Calculated properties

crystal & space group & functional & remark & enthalpy of formation [eV atom⁻¹] \\
\hline
YSc$_2$InN$_4$ & I$\bar{4}$m2 & RPBE & doubtful: it includes the strain energy of another functional's geometry & -1.27 \\